Simulation summary

PBEsol run on Mo (space group Im-3m), randomly placed Re atoms on Mo sites, 25.0 per 100 lattice sites finished: d_min(Re–Re) = 2.67 angstrom, closest Re···Mo contact = 2.64 angstrom, d_min(Mo–Mo) = 2.64 angstrom